Calculated properties

Compound & Symmetry & Case & Method & Remark & Result \\
\hline
a-InGaZnO (In:Ga:Zn = 2:1:2) with one O atom replaced by N & - & total charge 0, r(N–Ga) = 1.93 Å, r(N–In) = 2.11 Å and 2.16 Å & DFT (r2SCAN) & a learned potential made the glass & net atomic charge of that N from Bader analysis -1.12 e \\
Pt on Ti's site in amorphous TiN & - & mean over sites & DFT (r2SCAN) & not checked against measurements; a learned potential made the glass; some hops differ from the host atom's; sites were chosen for an easy hop of the host's atom & dopant–vacancy pair binding energy, adjacent Ti vacancy, positive if attractive -0.28 eV; vacancy-assisted diffusion activation energy measured from the Ti self-diffusion value (difference of migration barriers, less the binding to the vacancy) -0.50 eV \\
silicon (Si) & - & Hf$_{\mathrm{i}}$, q = 0, S = 1, approx. C3v & r2SCAN on HSE06 geometries & the ground state is unsure; sensitive to the k-mesh & spin population summed over all Hf atoms 0.46 electrons; spin population summed over all Si atoms 1.54 electrons \\
Ne–Ti pair (neutral atoms, isolated) & - & lowest state found, classical two-body scattering using the repulsive portion of V(R), COM collision energy & scalar-relativistic Hartree-Fock & not checked against measurements & cross section for momentum transfer at an energy of 100 eV 2.61 Å²; cross section for momentum transfer at an energy of 300 eV 1.37 Å²; cross section for momentum transfer at an energy of 1000 eV 0.657 Å²; cross section for momentum transfer at an energy of 3000 eV 0.278 Å² \\
LiNi2Si & Fm-3m & - & RPBE & not checked against measurements & spin-summed Fermi surface area 46.7 Å⁻²; v$_F$ (Fermi-surface average) 5.85 ×10⁵ m/s; g(E$_F$), electronic density of states per atom at the Fermi level 0.591 states/(eV atom) \\
amorphous SiO2 with 4.1 OH per nm² & - & reaction O-H* + HfCp(OMe)3 → O-Hf(C5H5)(OMe)2* + MeOH (HfCp(OMe)3 = (cyclopentadienyl)trimethoxohafnium) at a full inhibitor layer of (dimethylamino)trimethylsilane (bound by SiMe3(NMe2) + H* → SiC3H9* + C2H7N; 2.8 per nm²), 1.45 nm² cell, gas at 10 Pa & transition-state theory on r2SCAN+rVV10 & not checked against measurements; one patch of a glass that a learned potential made; the slab has a lower form; with estimated vibrations & Arrhenius activation energy of the reaction from the adsorbed state at 250 °C 1.27 eV; log10 of the first-order pre-exponential factor for reaction of the adsorbed species in s⁻¹ at 250 °C 7.2; log10 of the surface reaction rate constant relative to the adsorbed state, k in s⁻¹, T = 250 °C -5.0; log10(k$_{rev}$/s⁻¹) at 250 °C 10.0; log10 of the reaction probability at 250 °C -17.2 \\
interstitial Cr inside the layer in free-standing monolayer 2H-MoSe2 & - & - & hybrid DFT (HSE06) & the same atoms are lower as another defect; not checked against measurements & binding energy of the free neutral atom to the sheet (positive if bound) -1.03 eV \\
non-crystalline Ta$_2$O$_5$ & - & reaction Ta-O + H2O → Ta-OH + H-O of one molecule with one Ta-O bond, lowest obtained in a survey of bonds of the same type & r2SCAN on r2SCAN+rVV10 geometries & the same calculation in r2SCAN+rVV10 missed its lab check on reaction energies; a learned potential made the glass; the search is unsure in glasses with a metal; the attacked bond doesn't fully break & energy of reaction from the separated gas molecule and glass, negative when energetically favored -1.09 eV \\